First-principles data

BeGePAs (space group R3m), (11-20) surface, 7.6 Å film by DFT (PBE) => surface energy per unit area 0.75 J/m2
chalcopyrite copper aluminum disulfide (space group #122), (110)-oriented surface, t$_{film}$ = 5.7 Å by PET-OMAD-S+D3(BJ) (machine-learned potential) => surface energy per unit area 0.86 J/m2